First-principles data

Calculations on Li₄HI₃ (space group Pm3̄m) with LDA (remark: doubtful: the cell and its end members may not have kept one structure) yield an E_mix (ref. LiH and LiI, both Fm3̄m) of 175.6 meV per atom.

Calculations on Li2HI (space group P4/mmm) with vdW-DF-cx (remark: doubtful: the cell and its end members may not have kept one structure) yield an E_mix (ref. LiH and LiI, both Fm3̄m) of 312.8 meV per atom.